Simulation summary

Q: What does HSE06 give for Cu<sub>3</sub>YLa<sub>2</sub>O<sub>6</sub> (C2/m, monoclinic)?
A: The mean distance from Y to its 6 nearest neighbours is 2.294 Å and the mean distance from La to its 6 nearest neighbours is 2.434 Å.

Task: estimate the r2SCAN result for YLa<sub>4</sub>Si<sub>2</sub>O<sub>12</sub> (Cm, monoclinic).
Answer: mean distance from Y to its 6 nearest neighbours 2.322 Å and mean distance from La to its 6 nearest neighbours 2.438 Å

Task: estimate the r2SCAN result for yttrium pyrogermanate (C2/m, monoclinic).
Answer: mean distance from Y to its 6 nearest neighbours 2.274 Å

Task: estimate the PBEsol result for Y<sub>2</sub>In<sub>3</sub>SbTe<sub>6</sub> (Cm, monoclinic).
Answer: mean distance from Y to its 6 nearest neighbours 3.063 Å and mean distance from Sb to its 6 nearest neighbours 3.061 Å